* ordered LiAl0.5Ga0.5I4 (space group C2, #5), -1.5% uniaxial strain along [001]: DFT-PBEsol strain energy E_s 0.147 meV/atom, tension-positive uniaxial stress -0.082 GPa
* K2HfRuO6 (space group Fm-3m, #225): BLYP (remark: doubtful: it includes the strain energy of another functional's geometry) formation energy -2.1 eV atom⁻¹
* MoPt2-type VPt2 (space group Immm), +1% biaxial strain in the (001) plane: LAK density of states N(E) averaged over approximately E_F ± 0.2 eV 0.658 states/eV per atom, ⟨v_F⟩ 4.850 10⁵ m/s
* ordered BeZn0.5Cd0.5Se2 (space group I-4, #82): DFT (r2SCAN) V/N 21 Å^3/atom